Simulation summary

With HSE06 on r2SCAN geometries, we obtain for a Zn atom (bonded to 4 O at 1.91 to 2.18 Å) in amorphous InGaZnO4 of low density (4.75 g/cm³) (defect-free, quenched sample 7) (remark: such values missed their lab check; a learned potential made the glass) a C_Q(⁶⁷Zn) of 26.7 MHz.